First-principles data

PBEsol run on Pb4SnS3Te2 [Imm2] finished: highest Gamma-point phonon wavenumber of the calculated cell = 211.5 cm⁻¹
HSE06 run on VMg₂CaO₄ [Cmmm] (remark: not the ground state) finished: highest Gamma-point phonon wavenumber of the calculated cell = 587.7 cm⁻¹, largest on-site spin moment = 2.380 μ_B, Mg₃VO₄–Ca₃VO₄ mixing energy (Cmmm endmembers as reference) = 70.47 meV/atom
PET-OMAD-S (machine-learned potential) run on CdMgSe₂ [I4₁/amd] finished: highest Gamma-point phonon wavenumber of the calculated cell = 217.0 cm⁻¹
r²SCAN run on Al₃Co₃V₂NbLi₃ [Imm2] finished: highest Gamma-point phonon wavenumber of the calculated cell = 555.6 cm⁻¹, LiNbCoAl–LiVCoAl mixing energy (F4̄3m endmembers as reference) = 10.06 meV/atom
LDA run on Sb₂Te₂S [C2/m] finished: highest Gamma-point phonon wavenumber of the calculated cell = 202.9 cm⁻¹
LDA run on SnCd₂GeBr₈ [P1̄] finished: highest Gamma-point phonon wavenumber of the calculated cell = 180.9 cm⁻¹
PET-OMat-S (machine-learned potential) run on Cs2TaF4 [Fmmm] finished: highest Gamma-point phonon wavenumber of the calculated cell = 355.2 cm⁻¹
MACE-MPA-0+D3(BJ) (machine-learned potential) run on CSbO3 [R-3m] finished: highest Gamma-point phonon wavenumber of the calculated cell = 1440 cm⁻¹
vdW-DF3-opt1 run on LiAlTe2 [P3m1] finished: highest Gamma-point phonon wavenumber of the calculated cell = 367.0 cm⁻¹
r2SCAN+D3(BJ) run on ScRbGeBr₃Cl₃ [P1] finished: highest Gamma-point phonon wavenumber of the calculated cell = 304.7 cm⁻¹, RbScGeCl₆–RbScGeBr₆ mixing energy (P312 endmembers as reference) = -2.770 meV/atom
PET-OMat-S (machine-learned potential) run on Zn₂AcPAs₂N₂ [Fmm2] finished: highest Gamma-point phonon wavenumber of the calculated cell = 932.4 cm⁻¹
rVV10 run on WSSe [Cm] finished: highest Gamma-point phonon wavenumber of the calculated cell = 392.2 cm⁻¹
PBEsol run on AlGa3N4 [P-43m] finished: highest Gamma-point phonon wavenumber of the calculated cell = 692.3 cm⁻¹, AlN–GaN mixing energy (F4̄3m endmembers as reference) = 1.431 meV/atom
r²SCAN run on Mg2GaSbN4 [Pmn21] finished: highest Gamma-point phonon wavenumber of the calculated cell = 710.1 cm⁻¹
PBEsol run on tetragonal perovskite TiSnO₃ [P4mm] finished: highest Gamma-point phonon wavenumber of the calculated cell = 838.0 cm⁻¹
r²SCAN run on CaF2-type Al₂Pt finished: highest Gamma-point phonon wavenumber of the calculated cell = 323.3 cm⁻¹
PBEsol run on Ga₄SeSTe₄ [P1] finished: highest Gamma-point phonon wavenumber of the calculated cell = 359.9 cm⁻¹, Ga₂SeTe₂–Ga₂STe₂ mixing energy (Cc endmembers as reference) = 0.634 meV/atom, harmonic mean of the directional hole effective masses = 0.300 m_0
HSE06 run on Mg₂Sb₂S₄BrCl [Cm] finished: highest Gamma-point phonon wavenumber of the calculated cell = 353.5 cm⁻¹, MgSbS₂Br–MgSbS₂Cl mixing energy (C2/m endmembers as reference) = -1.181 meV/atom
r2SCAN+D3(BJ) run on H₂InIBr₄ [P1] finished: highest Gamma-point phonon wavenumber of the calculated cell = 2144 cm⁻¹, H₂InI₅–H₂InBr₅ mixing energy (P1 endmembers as reference) = 11.89 meV/atom
PBEsol run on VSrNO₂ [P4mm], on the lattice of SrNbNO2 finished: highest Gamma-point phonon wavenumber of the calculated cell = 1004 cm⁻¹
PET-OMat-S (machine-learned potential) run on Pb₃SSe₂ [C2/m] finished: highest Gamma-point phonon wavenumber of the calculated cell = 186.1 cm⁻¹
HSE06 run on Pb₃Sr₂BaSeS₅ [Cm] finished: highest Gamma-point phonon wavenumber of the calculated cell = 232.2 cm⁻¹, BaSr₂Pb₃S₆–BaSr₂Pb₃Se₆ mixing energy (C2/m endmembers as reference) = 4.103 meV/atom
r²SCAN run on GeO₂ [I4̄m2] finished: highest Gamma-point phonon wavenumber of the calculated cell = 956.6 cm⁻¹
r²SCAN run on ZnMgHg₄Se₄Te₂ [C222] finished: highest Gamma-point phonon wavenumber of the calculated cell = 267.1 cm⁻¹, Hg₂ZnSe₂Te–Hg₂MgSe₂Te mixing energy (I4̄m2 endmembers as reference) = -0.562 meV/atom
PET-OMat-S (machine-learned potential) run on ZrTiNbAu [Cmm2] finished: highest Gamma-point phonon wavenumber of the calculated cell = 244.5 cm⁻¹
PET-OMat-S (machine-learned potential) run on PdAu₃ [Fmmm] finished: highest Gamma-point phonon wavenumber of the calculated cell = 161.9 cm⁻¹
vdW-DF3-opt1 run on wurtzite BP finished: highest Gamma-point phonon wavenumber of the calculated cell = 801.8 cm⁻¹
r²SCAN run on Ra₂Ba₄As₃I₃ [P1̄] finished: highest Gamma-point phonon wavenumber of the calculated cell = 135.1 cm⁻¹, Ra₂AsI–Ba₂AsI mixing energy (R3̄m endmembers as reference) = 2.753 meV/atom
PET-OMAD-S (machine-learned potential) run on Cu₃IrRh₂ [Amm2] finished: highest Gamma-point phonon wavenumber of the calculated cell = 260.6 cm⁻¹
HSE06 run on Rb₂AsPS₄ [P1] finished: highest Gamma-point phonon wavenumber of the calculated cell = 556.0 cm⁻¹, RbAsS₂–RbPS₂ mixing energy (Cc endmembers as reference) = -1.432 meV/atom
r2SCAN+D3(BJ) run on NbOI₂ [C2/m] finished: highest Gamma-point phonon wavenumber of the calculated cell = 264.1 cm⁻¹
CHGNet 0.3.0 (machine-learned potential) run on MnSr₂O₃ [C2/m] (remark: doubtful: it relaxed to a cell whose proportions differ from the given one's by over 8%) finished: highest Gamma-point phonon wavenumber of the calculated cell = 584.2 cm⁻¹